formula, symmetry, case, theory, remark, result
orthorhombic MgAsP, Pna2_1, -, vdW-DF-cx, -, orientationally averaged effective hole mass (harmonic average) 0.843 m₀
monoclinic MgZn3Se2Te2, Cm, "P_Te defect (next to 2 Mg and 2 Zn), 8.33% P doping", r2SCAN, -, cell length a 14.05 Å; b-axis lattice constant 4.163 Å; lattice parameter c 7.287 Å; average distance from the dopant site to its 4 nearest neighbors 2.376 Å; ΔV_atom/V_atom -1.609 %
monoclinic La3Rh2In3, C2/m, "(010) surface, d_slab = 11.9 Å", HSEsol, doubtful: it includes the strain energy of another functional's geometry, surface energy σ 1.3 J m-2
Mo4As3P, Pm, -, MACE-MPA-0 (machine-learned potential), -, bulk elastic modulus 204 GPa
tetragonal CaMgLaAg, P4mm, "(110) surface, d_slab = 10.6 Å", PBEsol, -, electron work function 3.1 eV
trigonal Ag4CuIn3, P3m1, -, PBEsol, -, lowest ω_opt(Γ) (< 0 if imaginary) 29.13 cm^-1
hexagonal Ti3Co2Al3, P-62m, "(10-10) surface, d_slab = 17.4 Å", WC, -, electron work function 3.7 eV
orthorhombic KNa2P, Pmmn, "(100) surface, d_slab = 19.6 Å", PBEsol, -, surface energy σ 0.5 J m-2
tetragonal Cs4PtO4, I4/m, -, rVV10, -, DOS near EF (about ±0.2 eV) 1.159 states/eV per atom
monoclinic GaAlBN3, P2_1, "Ge_B defect, 1 out of 6", MACE-MPA-0 (machine-learned potential), -, ΔE_sub 2.4 eV
tetragonal ScRhPtSn, I-4m2, "Ag_Rh defect, 1 out of 8", PBEsol, -, DOS near EF (about ±0.4 eV) 0.511 states/eV per atom
rhombohedral Pd3Cu4, R-3, "Zn_Cu defect (next to 8 Cu), 1 out of 16", PET-OMAD-S (machine-learned potential), -, ΔE_sub -0.7 eV